DFT results

Compound, System, Theory, Shortest bond from adsorbate S to surface Ru [Å], "Shortest hydrogen bond (S-H···O, from the adsorbate's H to the acceptor) [Å]", Largest change in S-H bond length on adsorption [Å], Largest change in S-C bond length on adsorption [Å], Largest change in C-H bond length on adsorption [Å]
"MeSH adsorbed on Ru(0001), with a quarter layer of O in hcp hollows (2×2)", 0.99 intact molecules per nm², r2SCAN+rVV10, 2.39, 2.23, 0.010, 0.006, 0.001